Task: estimate the r2SCAN+U result for Mo$_2$O$_{13}$P$_3$ in Cc.
Answer: effective mass m$_n$* for electrons 7° away from the c axis 50 m_0

Task: estimate the DFT-r2SCAN result for UEu$_2$K$_4$Ge$_4$O$_{16}$ in P-1.
Answer: effective electron mass along a direction 19° from [010] 38 m_0

Task: estimate the r2SCAN+rVV10 result for C10H11AuIN3 in P-1.
Answer: electron effective mass along [100] 1.9 m_0, effective electron mass along a direction 18° from [010] 13 m_0 and effective mass of electrons along the ab-plane normal 20 m_0

Q: What does r2SCAN+U+rVV10 give for FrMnCl3 in P63/mmc?
A: The m$_e$* in the ab plane is 3.8 m_0 and the electron m* (∥ c) is 6.5 m_0.

Task: estimate the DFT-r2SCAN result for Nb$_2$CaS$_4$ in Pbcm.
Answer: effective electron mass in the b direction 0.53 m_0, electron effective mass along [100] 0.92 m_0 and electron m* (∥ c) 0.98 m_0

Task: estimate the DFT-r2SCAN result for InSeO₄F in C2/m.
Answer: effective electron mass in the b direction 0.42 m_0, electron m* at 11° relative to [101] 0.50 m_0 and electron m* at 10° relative to [10−1] 0.54 m_0

Task: estimate the DFT-r2SCAN result for Na2TlPuO6 in P21/c.
Answer: electron m* at 6° relative to the a axis 2.1 m_0, effective electron mass in the b direction 2.1 m_0 and electron effective mass along a direction 6° from the reciprocal axis c* 4.5 m_0

Q: What does r2SCAN+rVV10 give for SmLa$_2$Cs$_3$S$_6$ in C2/m?
A: The effective electron mass in the b direction is 0.53 m_0, the electron m* at 4° relative to the a axis is 0.54 m_0 and the electron effective mass along a direction 4° from the reciprocal axis c* is 0.61 m_0.